{"formula": "Al2La2I", "sg": "P6_3/mmc", "case": "neutral iodine self-interstitial, relative to the pure elements, supercell of 40 atoms", "xc": "r²SCAN", "remark": "doubtful", "defect formation energy [eV]": 0.63}
{"formula": "WSiC2", "sg": "P3m1", "case": "gallium substitutional on silicon (site 2 of 2), sublattice concentration 1/8", "xc": "GGA-PBE", "mean density of states in a window of roughly ±0.4 eV centred on EF [states/eV per atom]": 0.347}